DFT results

Formula	Space group	System	Method	Result
LaIr4In2Ge4	I-42m, No. 121	-	DFT (r2SCAN)	n(La 5d) per atom summed over filled states 2.1; occupied La 5d band center relative to the Fermi level -3.08 eV; n(La 4f) per atom summed over filled states 0.2; occupied La 4f band center relative to the Fermi level -2.05 eV; n(Ir 5d) per atom summed over filled states 8.1; occupied Ir 5d band center relative to the Fermi level -3.32 eV
HfFe4Ge2	P42/mnm, No. 136	-	DFT (r2SCAN)	Fe–Fe nearest-neighbor distance 2.42 Å; Fe–Ge nearest-neighbor distance 2.43 Å; Hf–Ge nearest-neighbor distance 2.87 Å
La2Ni2Ga	P4/mbm	-	DFT (r2SCAN)	n(La 5d) per atom summed over filled states 2.4; occupied La 5d band center relative to the Fermi level -2.20 eV; n(La 4f) per atom summed over filled states 0.2; occupied La 4f band center relative to the Fermi level -1.43 eV; n(Ni 3d) per atom summed over filled states 8.9; occupied Ni 3d band center relative to the Fermi level -1.79 eV
Ba3TiMoO8	R3m, No. 160	-	r2SCAN with spin–orbit coupling	spin-orbit-induced spin splitting in the valence band 6 meV; spin splitting ΔCB 5 meV; coefficient α of the linear-in-k spin splitting in the conduction band 0.08 eV Å
SnIrO4	Cmmm, No. 65	Sn-119 Moessbauer spectrometry	DFT (r2SCAN)	Sn IS vs. CaSnO3 or SnO2 0.18 mm/s; Mössbauer quadrupole splitting of tin 0.45 mm/s; electric field gradient Vzz at Sn -5.21 ×10²¹ V/m²; asymmetry parameter of the electric field gradient at Sn 0.56
FeRhTeO6	P42nm, No. 102	-	r2SCAN+U	bulk/shear modulus ratio 2.33; longitudinal acoustic velocity 7.27 km s⁻¹; transverse sound velocity 3.80 km s⁻¹; average sound velocity 4.25 km s⁻¹; Debye characteristic temperature 571 K; κph,min 1.7 W m-1 K-1
PrPtSn	P-62m, No. 189	-	DFT (r2SCAN)	mean imaginary dielectric constant ε₂ due to interband transitions at wavelengths of 800 to 2500 nm 21
MnZr4S8	F-43m, No. 216	-	DFT (r2SCAN)	plasma frequency ωp 2.24 eV; r.m.s. Fermi speed 2.91 ×10⁵ m/s; figure of merit ρ0λ 31.1 ×10⁻¹⁶ Ω m²
CaGaSb	Pnma, No. 62	-	r2SCAN+rVV10	electron band mass 0.74 m_e
Li2HfPd2	I4/mmm	-	DFT (r2SCAN)	σ_abs/V for a small spherical nanoparticle in water at λ = 400–700 nm 27 μm²/μm³; σ_abs/V for a small spherical nanoparticle in water at λ = 700–1350 nm 6.6 μm²/μm³
La2Au4SnSb	P-3m1, No. 164	-	DFT (r2SCAN)	reflectance trough wavelength 510 nm; R_min at the reflectivity dip 45 %
CaLa2GeN	P4/mmm, No. 123	-	DFT (r2SCAN)	electric field gradient Vzz at N 2.15 ×10²¹ V/m²; asymmetry parameter of the electric field gradient at N 0.00; absolute value of eQV_zz/h at the nitrogen nucleus 1.06 MHz; highest ν_NQR(N) 0.798 MHz
Ni2RhPt3	P4/mmm, No. 123	-	DFT (r2SCAN)	theoretical band gap Eg 0.00 eV
CH3LaO7S	P43, No. 78	-	r2SCAN+rVV10	average Bader volume of La 17.7 Å^3; average Bader volume of H 2.9 Å^3; average Bader volume of C 6.3 Å^3; average Bader volume of S 3.4 Å^3; average Bader volume of O 15.0 Å^3
SrZrSe3	Pnma, No. 62	-	r2SCAN+rVV10	me*[010] 0.30 m_e; a-axis electron effective mass 0.84 m_e; electron mass parallel to the c-axis 1.5 m_e
MgRh2RuO6	R3, No. 146	-	DFT (r2SCAN)	theoretical Eg^dir 0.38 eV